Computed values

HSE run on an O vacancy near the interface of SiO2 on Si0.75Ge0.25(001) strained to Si, 5.7 Å into the amorphous SiO2 from interface 1, total charge 0, reaction: Si-Si + HCl → Si-Cl + H-Si (remark: one path at one site in one model; an end point may not be fully relaxed; may include a change elsewhere in the stack; the reactants have a lower arrangement; not checked against measurements) finished: energy of the initial state relative to the neutral site alone and HCl in the gas = 0.31 eV
r2SCAN+rVV10 run on a regular Si-Si bond near the interface of SiO2 on Si(001) (model 2), 1.9 Å into the Si from interface 1, total charge 0, reaction: Si-Si + HCl → Si-Cl + H-Si (remark: one path at one site in one model; not checked against measurements) finished: energy of the initial state relative to the neutral site alone and HCl in the gas = 0.28 eV, energy of the transition state relative to the neutral site alone and HCl in the gas = 1.07 eV, energy of the final state relative to the neutral site alone and HCl in the gas = -0.26 eV
HSE run on O vacancy near the nitrided SiO2/4H-SiC interface (polar faces), 0.4 Å into the amorphous SiO2 from interface 1, the Si face, (0001), of 4H-SiC against nitrided SiO2, total charge 0, reaction: Si-Si + HCl → Si-Cl + H-Si (remark: one path at one site in one model; may include a change elsewhere in the stack; not checked against measurements) finished: energy of the initial state relative to the neutral site alone and HCl in the gas = 0.41 eV, energy of the transition state relative to the neutral site alone and HCl in the gas = 1.27 eV, energy of the final state relative to the neutral site alone and HCl in the gas = -0.58 eV
RPBE run on O vacancy near the interface of m-HfO2(001) on a-SiO2, 6.0 Å into the amorphous SiO2 from interface 1, total charge 0, reaction: Si-Si + HCl → Si-Cl + H-Si (remark: one path at one site in one model; the reactants have a lower arrangement; not checked against measurements) finished: energy of the initial state relative to the neutral site alone and HCl in the gas = 1.01 eV